Computed values

r²SCAN + T-matrix and Boltzmann transport gives As on B's site in BN (F-43m) (charge +1, 1 unpaired electron, no free-carrier scattering, 1e20 defects/cm³) (remark: this method missed its lab check on dopants that give free carriers; leaves out scattering by the defect's spin or reorientation) a ⟨τph-def⁻¹⟩ at 3 THz (mass difference only) of 0.75 ns⁻¹, a ⟨τph-def⁻¹⟩ at 4 THz (mass difference only) of 3.1 ns⁻¹, a ⟨τph-def⁻¹⟩ at 6 THz (mass difference only) of 41 ns⁻¹, a ⟨τph-def⁻¹⟩ at 8 THz (mass difference only) of 500 ns⁻¹, a ⟨τph-def⁻¹⟩ at 12 THz (mass difference only) of 100 ns⁻¹ and a ⟨τph-def⁻¹⟩ at 16 THz (mass difference only) of 63 ns⁻¹. r²SCAN + T-matrix and Boltzmann transport predicts that C on N's site in wurtzite AlN (P63mc) (charge -1, no free-carrier scattering, 1e20 defects/cm³) (remark: this method missed its lab check on dopants that give free carriers; the change in the bonds probably reaches beyond the atoms calculated) has a ⟨τph-def⁻¹⟩ at 2 THz (mass difference only) of 0.00060 ns⁻¹, a ⟨τph-def⁻¹⟩ at 3 THz (mass difference only) of 0.0030 ns⁻¹, a ⟨τph-def⁻¹⟩ at 4 THz (mass difference only) of 0.0094 ns⁻¹, a ⟨τph-def⁻¹⟩ at 6 THz (mass difference only) of 0.051 ns⁻¹, a ⟨τph-def⁻¹⟩ at 8 THz (mass difference only) of 0.25 ns⁻¹ and a ⟨τph-def⁻¹⟩ at 12 THz (mass difference only) of 0.16 ns⁻¹. r²SCAN + T-matrix and Boltzmann transport predicts that Gd on a lattice site in C (carbon) (Fd-3m) (q = -1, defect density 1×10²⁰ cm⁻³, without phonon-carrier scattering) (remark: this method missed its lab check on dopants that give free carriers) has a ⟨τph-def⁻¹⟩ at 4 THz (mass difference only) of 15 ns⁻¹, a ⟨τph-def⁻¹⟩ at 6 THz (mass difference only) of 690 ns⁻¹, a ⟨τph-def⁻¹⟩ at 8 THz (mass difference only) of 390 ns⁻¹, a ⟨τph-def⁻¹⟩ at 12 THz (mass difference only) of 83 ns⁻¹, a ⟨τph-def⁻¹⟩ at 16 THz (mass difference only) of 56 ns⁻¹ and a ⟨τph-def⁻¹⟩ at 24 THz (mass difference only) of 76 ns⁻¹. PBEsol (partly with r²SCAN force constants) + T-matrix and Boltzmann transport predicts that In substituting for Al in AlAs (aluminum arsenide) (neutral, defect concentration 1 × 10²⁰ cm⁻³) (remark: the same calculation in r2SCAN missed its lab check) has a ⟨τph-def⁻¹⟩ at 0.5 THz (mass difference only) of 0.029 ns⁻¹, a ⟨τph-def⁻¹⟩ at 1 THz (mass difference only) of 0.68 ns⁻¹, a ⟨τph-def⁻¹⟩ at 1.5 THz (mass difference only) of 8.0 ns⁻¹, a ⟨τph-def⁻¹⟩ at 2 THz (mass difference only) of 73 ns⁻¹, a ⟨τph-def⁻¹⟩ at 3 THz (mass difference only) of 27 ns⁻¹ and a ⟨τph-def⁻¹⟩ at 4 THz (mass difference only) of 23 ns⁻¹. r²SCAN + T-matrix and Boltzmann transport gives Al substituting for Ga in ZnInGaO4 (indium gallium zinc oxide) (R3m) (modeled as ordered, uncharged defects at 1E20/cm³) (remark: this method missed its lab check; the real, disordered material conducts heat much less well) a ⟨τph-def⁻¹⟩ at 0.5 THz (mass difference only) of 0.0021 ns⁻¹, a ⟨τph-def⁻¹⟩ at 1 THz (mass difference only) of 0.032 ns⁻¹, a ⟨τph-def⁻¹⟩ at 1.5 THz (mass difference only) of 0.16 ns⁻¹, a ⟨τph-def⁻¹⟩ at 2 THz (mass difference only) of 0.46 ns⁻¹, a ⟨τph-def⁻¹⟩ at 3 THz (mass difference only) of 0.82 ns⁻¹ and a ⟨τph-def⁻¹⟩ at 4 THz (mass difference only) of 2.8 ns⁻¹. PBEsol (partly with r²SCAN force constants) + T-matrix and Boltzmann transport gives Ge substituting for Ga in GaSb (gallium antimonide) (q = +1, defect density 1×10²⁰ cm⁻³, without phonon-carrier scattering) (remark: the same calculation in r2SCAN missed its lab check on dopants that give free carriers; the change in the bonds probably reaches beyond the atoms calculated; the host's gap nearly or wholly closes in this functional) a ⟨τph-def⁻¹⟩ at 0.5 THz (mass difference only) of 4.1e-05 ns⁻¹, a ⟨τph-def⁻¹⟩ at 1 THz (mass difference only) of 0.0012 ns⁻¹, a ⟨τph-def⁻¹⟩ at 1.5 THz (mass difference only) of 0.027 ns⁻¹, a ⟨τph-def⁻¹⟩ at 2 THz (mass difference only) of 0.031 ns⁻¹ and a ⟨τph-def⁻¹⟩ at 3 THz (mass difference only) of 0.0049 ns⁻¹. HSE06 (partly with r²SCAN force constants) + T-matrix and Boltzmann transport predicts that Zr on C's site in 3C-SiC (F-43m) (neutral, Zr relaxed off the site, like an interstitial beside a vacancy, 1e20 defects/cm³) (remark: the same calculation in r2SCAN missed its lab check; from a small supercell, whose images affect the defect strongly) has a ⟨τph-def⁻¹⟩ at 2 THz (mass difference only) of 0.63 ns⁻¹, a ⟨τph-def⁻¹⟩ at 3 THz (mass difference only) of 4.5 ns⁻¹, a ⟨τph-def⁻¹⟩ at 4 THz (mass difference only) of 26 ns⁻¹, a ⟨τph-def⁻¹⟩ at 6 THz (mass difference only) of 330 ns⁻¹, a ⟨τph-def⁻¹⟩ at 8 THz (mass difference only) of 99 ns⁻¹ and a ⟨τph-def⁻¹⟩ at 12 THz (mass difference only) of 65 ns⁻¹. PBEsol (partly with r²SCAN force constants) + T-matrix and Boltzmann transport gives Ni on Sn's site in rutile SnO2 (P42/mnm) (neutral, 1e20 defects/cm³) (remark: the same calculation in r2SCAN missed its lab check) a ⟨τph-def⁻¹⟩ at 1.5 THz (mass difference only) of 0.23 ns⁻¹, a ⟨τph-def⁻¹⟩ at 2 THz (mass difference only) of 0.82 ns⁻¹, a ⟨τph-def⁻¹⟩ at 3 THz (mass difference only) of 6.5 ns⁻¹, a ⟨τph-def⁻¹⟩ at 4 THz (mass difference only) of 26 ns⁻¹, a ⟨τph-def⁻¹⟩ at 6 THz (mass difference only) of 28 ns⁻¹ and a ⟨τph-def⁻¹⟩ at 8 THz (mass difference only) of 51 ns⁻¹. HSE06 (partly with r²SCAN force constants) + T-matrix and Boltzmann transport gives Ag substituting for Ga in GaAs (gallium arsenide) (q = -2, defect density 1×10²⁰ cm⁻³, without phonon-carrier scattering) (remark: the same calculation in r2SCAN missed its lab check on dopants that give free carriers) a ⟨τph-def⁻¹⟩ at 0.5 THz (mass difference only) of 0.0032 ns⁻¹, a ⟨τph-def⁻¹⟩ at 1 THz (mass difference only) of 0.069 ns⁻¹, a ⟨τph-def⁻¹⟩ at 1.5 THz (mass difference only) of 0.67 ns⁻¹, a ⟨τph-def⁻¹⟩ at 2 THz (mass difference only) of 7.1 ns⁻¹, a ⟨τph-def⁻¹⟩ at 3 THz (mass difference only) of 7.5 ns⁻¹ and a ⟨τph-def⁻¹⟩ at 4 THz (mass difference only) of 1.4 ns⁻¹. PBEsol (partly with r²SCAN force constants) + T-matrix and Boltzmann transport gives Sb substituting for Ga in β-gallium oxide (C2/m) (Ga(oct) site, charge state 0, [defect] = 1 × 10²⁰ cm⁻³) (remark: the same calculation in r2SCAN missed its lab check; the longest shear waves are probably too slow) a ⟨τph-def⁻¹⟩ at 1 THz (mass difference only) of 0.056 ns⁻¹. HSE06 (partly with r²SCAN force constants) + T-matrix and Boltzmann transport gives Rh on a lattice site in Si (silicon) (q = +1, defect density 1×10²⁰ cm⁻³, without phonon-carrier scattering) (remark: the same calculation in r2SCAN missed its lab check on dopants that give free carriers; from a small supercell, whose images affect the defect strongly) a ⟨τph-def⁻¹⟩ at 1 THz (mass difference only) of 0.21 ns⁻¹, a ⟨τph-def⁻¹⟩ at 1.5 THz (mass difference only) of 1.4 ns⁻¹, a ⟨τph-def⁻¹⟩ at 2 THz (mass difference only) of 6.9 ns⁻¹, a ⟨τph-def⁻¹⟩ at 3 THz (mass difference only) of 210 ns⁻¹, a ⟨τph-def⁻¹⟩ at 4 THz (mass difference only) of 92 ns⁻¹ and a ⟨τph-def⁻¹⟩ at 6 THz (mass difference only) of 55 ns⁻¹. HSE06 (partly with r²SCAN force constants) + T-matrix and Boltzmann transport predicts that Ta substituting for B in zinc-blende boron phosphide (F-43m) (charge q = 0, 2S = 2, n_def = 1×10²⁰ cm⁻³) (remark: the same calculation in r2SCAN missed its lab check; leaves out scattering by the defect's spin or reorientation; from a small supercell, whose images affect the defect strongly) has a ⟨τph-def⁻¹⟩ at 1.5 THz (mass difference only) of 1.4 ns⁻¹, a ⟨τph-def⁻¹⟩ at 2 THz (mass difference only) of 6.1 ns⁻¹, a ⟨τph-def⁻¹⟩ at 3 THz (mass difference only) of 130 ns⁻¹, a ⟨τph-def⁻¹⟩ at 4 THz (mass difference only) of 720 ns⁻¹, a ⟨τph-def⁻¹⟩ at 6 THz (mass difference only) of 80 ns⁻¹ and a ⟨τph-def⁻¹⟩ at 8 THz (mass difference only) of 71 ns⁻¹.